| Crystal | Space group | System | Theory | Remark | DOS within ~0.2 eV of E_F [states/eV per atom] | Strain energy E_s [meV per atom] |
|---|---|---|---|---|---|---|
| tetragonal La2Pd3CuGa4 | P-4m2 | -2.4% uniaxial strain along [100], other dimensions held | PBEsol | doubtful | 0.613 | 5.773 |